Computed values

- Au$_3$NdLa$_2$Te$_3$ (P$\bar{6}$2m): DFT-PBE (remark: 4f moments left out) net magnetization 0.00 μ_B/atom
- ordered AgI$_{0.75}$Br$_{0.25}$ (I4/mmm): r2SCAN+rVV10 net magnetization 0.00 μ_B/atom